First-principles data

| Compound | System | Method | Remark | Core-level Rh 3d5/2 binding energy (from the Fermi level, calibrated to one measured line) [eV] | Core-level Rh 3d5/2 binding-energy shift (relative to the substrate's own line) [eV] |
|---|---|---|---|---|---|
| Rh(111) (clean surface) | surface Rh atom (bonded to 9 Rh, and to C of the adsorbate; 0.1 Å above the adsorbate-free surface's top heavy atom) beside the adsorbed product of the step OMe* → O* + CH3* (earlier: OMe is adsorbed alone), adsorbate coverage of 1.01 per nm² | PBEsol ΔSCF on r2SCAN+rVV10 geometries | the product may have lower forms | 307.07 | -0.15 |